DFT results

Crystal & Symmetry & Method & Hydrostatic pressure coefficient of the energy gap [meV/GPa] & Computed change in band gap per unit volumetric strain [eV] & Computed logarithmic volume derivative of the minimum direct bandgap [eV] & B [GPa] \\
\hline
BeP$_{2}$O$_{6}$ & #14 & DFT-r2SCAN & 58.1 & -2.32 & -1.38 & 39.9 \\
MgB$_{2}$C$_{2}$ & #58 & DFT-r2SCAN & -33.0 & 4.04 & 0.39 & 123 \\
C5H6Br2N2 & Cmce & r2SCAN+rVV10 & -19.6 & 0.26 & 0.22 & 13.3 \\
elpasolite (K$_{2}$NaAlF$_{6}$) & - & DFT-r2SCAN & 133 & -7.21 & -7.21 & 54.3 \\